Simulation summary

According to r2SCAN, W interstitial in a-Zr2Al2O7 (charge state 0, averaged over the lowest-energy site in each cell) (remark: this method missed its lab check; a learned potential made the glass; an electronic state is unsure) has a distance between W and the closest atom of 1.96 angstrom.